First-principles data

We ran RPBE on grain boundary diffusion of Cu along the Σ5 (310)[001] symmetric tilt grain boundary in fcc Ir (remark: the same calculation in r2SCAN missed its lab check) and found that its E_segr vs the solute in its ground-state site in bulk Ir (<0 = bound) is -0.28 eV.